Simulation summary

Calculations on the product complex for the gas-phase ligand-exchange reaction BCl3 + Al(CH3)3 → BCl2CH3 + Al(CH3)2Cl (in the singlet electronic state) with PBE0-D3(BJ)//ωB97X-D3(BJ) (remark: not checked against measurements) yield an enthalpy at 298 K relative to the separated reactants of -160.3 kJ/mol.

Calculations on aqueous [Y(C2O4)(H2O)7]⁺ (tricapped trigonal prismatic, singlet, ligand bound by 2 carboxyl O; ligand, in any protonation state: oxalate) with ωB97M-V/SMD//B3LYP-D4 with no outer waters yield a lowest Wiberg bond order from Y to the ligand's carboxyl O of 0.35, a highest Wiberg bond order from Y to the ligand's carboxyl O of 0.38, a lowest Wiberg bond order from Y to water of 0.25 and a highest Wiberg bond order from Y to water of 0.30.

With DD-r2SCAN, we obtain for Cd incorporated on the Si sublattice (CdSi) in α-quartz silica (net magnetization 0 μB (q = 0), 1 μB (q = -1)) (remark: it has rearranged away from the named sites; a lower electronic state was found; such values missed their lab check) a relaxation energy (charge 0, from the geometry of charge -1) of 4.05 eV and a relaxation energy (charge -1, from the geometry of charge 0) of 5.65 eV.

Calculations on an O atom (bonded to 3 In and 1 Zn; 2.61 Å from the defect) at an O vacancy holding one H (charge -1; as H on metal; the missing O was bonded to 2 In and 2 Zn; nearest metals In at 1.6 Å, In at 1.9 Å, In at 2.5 Å, Zn at 2.5 Å and Zn at 2.8 Å) in amorphous In-Ga-Zn oxide (In:Ga:Zn = 5:1:6) with HSE06 on r2SCAN geometries (remark: such values missed their lab check; a learned potential made the glass; it may ionize in a larger cell; metals trap two of the electrons, and in HSE06 such forms are almost never as stable as charge +1; includes a lasting rearrangement of the glass) yield a quadrupole coupling C_Q of ¹⁷O of 2.93 MHz.

With r2SCAN + a Boltzmann size-effect model, we obtain for Pt2Mo-type Ni2V (#71) (single-crystalline, (001) top surface, I ∥ [100], specularity parameter p = 0 at all surfaces) (remark: not checked against measurements; its bulk resistivity comes from a calculation that missed its lab check) a thin-film resistivity at 295 K (5 nm thick) of 11.3 μΩ cm, a thin-film resistivity at 295 K (10 nm thick) of 10.2 μΩ cm and a thin-film resistivity at 295 K (20 nm thick) of 9.65 μΩ cm.

With transition-state theory with Eckart tunneling on ωB97M-V//ωB97X-D3(BJ), we obtain for the protolysis reaction NbF5(g) + (CH3)2NNH2(g) → Nb(CH3N(CH3)NH)F4(g) + HF(g) (remark: this method missed its lab check on rates; the pair may be trapped as a complex) a log10 of the reaction probability per collision (100 °C, high-pressure limit) of -6.2, a log10 of the reaction probability per collision (200 °C, high-pressure limit) of -6.1, a log10 of the reaction probability per collision (300 °C, high-pressure limit) of -6.0 and a log10 of the reaction probability per collision (400 °C, high-pressure limit) of -6.0.

With rev-vdW-DF2, we obtain for the reaction H2* → 2 H* on Ir(111) precovered with 2.5 (MeCp) per nm² (simulation cell of 1.61 nm² in the surface plane) (remark: this method missed its lab check on clean surfaces' barriers; the saddle is mainly another motion than the bond's breaking; the clean surface's cell may differ in width; the clean surface's value is doubtful) an energy of the transition state less that on the clean surface, both relative to the gas of 0.27 eV.

With ωB97M-V//ωB97X-D3(BJ), we obtain for the gas-phase EI fragmentation Au(CO) + e⁻ → [CO]⁺ + Au + 2e⁻ (remark: not checked against measurements) a thermochemical threshold energy at 0 K of 14.65 eV.

Calculations on one Li atom on free-standing monolayer 1H-MoTe2 with one Mo vacancy with r2SCAN+rVV10 (remark: not checked against measurements; assumes that the spin changes freely; leaving the opening costs more) yield a barrier to pass through the sheet from its deepest site of 1.21 eV.

Calculations on V_O in amorphous Ga-Zn-O (Ga:Zn = 1:5 at. ratio) (model 7 (150 atoms/cell)) with r2SCAN + transition-state theory (remark: a learned potential made the glass; not checked against measurements; corrected for the glass's own relaxation) yield a log10 of the defect's diffusivity in cm²/s (at 100 °C, Fermi level at the conduction band minimum, with trapping at charge 0) of -19.3, a log10 of the defect's diffusivity in cm²/s (at 200 °C, Fermi level at the conduction band minimum, with trapping at charge 0) of -15.6, a log10 of the defect's diffusivity in cm²/s (at 300 °C, Fermi level at the conduction band minimum, with trapping at charge 0) of -13.1 and a log10 of the defect's diffusivity in cm²/s (at 400 °C, Fermi level at the conduction band minimum, with trapping at charge 0) of -11.3.

Calculations on C on O's site next to interstitial H in beta-Ga2O3 (C2/m) (charge +1, at a 3-fold site of O, C1 symmetry, local vibrational mode: the highest of 4, mainly a stretch of O-H) with r2SCAN (remark: rough, as the stretch pulls hard on its neighbours) yield a harmonic wavenumber of 2340 cm-1, a harmonic wavenumber (80-site cell, one k-point) of 2319 cm-1, a harmonic wavenumber (D in place of the defect's H) of 1719 cm-1 and a harmonic wavenumber (¹⁸O in place of ¹⁶O at an O 1.04 Å from the defect's H) of 2331 cm-1.

Calculations on boron interstitial at the coincident-site interface joining Al3Sc(111) to the N-terminated WC-type TaN(0001) face (Γ = 1/0.87 atoms/nm², 1:4 interface supercell, twisted by 0°, TaN lattice strained -1.6% and -1.6%) with RPBE (remark: not checked against measurements; an idealized interface, with no sites tried inside the TaN) yield a segregation energy from an interstitial site in bulk Al3Sc (negative if bound) (most stable site) of 0.21 eV.